Simulation summary

At the r2SCAN+D4 level, 2H-NbS$_2$ shows a mean atomic volume of 19.8 Å³ per atom. At the HSE level, In$_2$Te$_3$ (Pnnm) shows a calculated band gap of 1.13 eV. In experiments on In2Te3 (α, F-43m), the band gap is 1.1 eV (298 K). At the r2SCAN+U level, Ni$_3$I$_2$O$_{12}$ (P-3) shows a mean atomic volume of 11.7 Å³ per atom. According to GGA-PBEsol, YB$_{12}$ (Fm-3m) has a mean linear thermal expansion coefficient at room temperature (full QHA, PBEsol) of 3.8 ppm/K and a PBEsol thermal expansion mode cancellation ratio −α$_{neg}$/α$_{pos}$ at room temperature of 4 %. When it is measured, the linear thermal expansion coefficient is 6.6 10⁻⁶/K. According to r2SCAN+U, Cs2ZnGeO4 (Pc) (no spin) has a calculated lowest direct bandgap of 3.82 eV. At the HSE level, Sr₄AuN₂I (No. 166) shows a calculated band gap of 1.36 eV. At the r2SCAN+U fit to orders level, Rb$_2$NiMnCl$_6$ (P4/mmm) shows a width of the magnon spectrum from mapping the energies of magnetic orders onto a spin model of 98 meV, a θ$_{CW}$ (fit to energies of magnetic configurations) of -240 K, a spin-wave speed c from a spin model fitted to the energies of magnetic orderings of 12.1 km s⁻¹ and a T_N^MF (total-energy mapping) of 315 K. According to HSE, K$_2$TeO$_3$ (P31m) has a calculated band gap of 4.60 eV. At the r2SCAN, harmonic level, KCdP (P6$_3$/mmc) (element: K) shows a lowest zone-center optical phonon frequency from r2SCAN (imaginary modes shown as negative) of 49 cm^-1, a maximum Γ-point phonon frequency ω$_{max}$ (r²SCAN, no non-analytic term correction) of 274 cm^-1, a lowest cell-doubling phonon frequency (r2SCAN, negative if imaginary) of 33 cm^-1, a most negative vibrational frequency with the r2SCAN meta-GGA (0 if all frequencies are real) of 0 cm^-1, a highest phonon frequency calculated with r2SCAN of 328 cm^-1 and a first moment of the normalized r2SCAN phonon density of states of 142 cm^-1. At the r2SCAN+rVV10 level, cubic Rb$_2$TiF$_6$ (Fm-3m) shows an E$_{form}$ of -3.56 eV per atom. According to r²SCAN, defect chalcopyrite ZnGa$_2$Te$_4$ has a net magnetic moment μ of 0.00 μ_B/atom. At the HSE06+D3 level, FrAlHBr$_3$ (P2$_1$/c) shows a calculated lowest direct bandgap of 6.32 eV and a ρ of 4.28 g/cm3. According to r²SCAN, La2V3O9 (P4/mmm) has a ρ of 5.69 g/cm3, an energy above the lowest-energy combination of other phases of 77 meV/atom, an E$_{coh}$ of 6.48 eV per atom and an electronic DOS g(E$_F$) of 0.26 per eV per atom. According to r²SCAN, Sr2HfZrO6 (I4/m) has a ρ of 6.51 g/cm3, an energy above the lowest-energy combination of other phases of 8 meV/atom and an E$_{coh}$ of 6.88 eV per atom. According to r2SCAN+rVV10, Bi$_4$Fe$_6$O$_{15}$ (R3m) has a ρ of 6.15 g/cm3 and an E$_{coh}$ of 4.76 eV per atom. At the GGA-PBE level, V$_3$ReB$_4$ (Cm) shows an E$_{form}$ of -0.75 eV per atom.